First-principles data

compound, space group, theory, average electron effective mass [m0]
Pb3HgS4, P1, SCAN, 0.29